Within HSE06, a gallium vacancy near the interface of SiO₂ with the (11̄00) surface of GaN (3.4 Å from interface 2 on the GaN side, site with 4 N neighbors) (remark: one site in one model; a metastable level; the defect moves or rebonds away from this site; this method missed its lab check) is found to have a thermodynamic charge-state transition energy (+3/0) from the valence band top of GaN of 0.91 eV.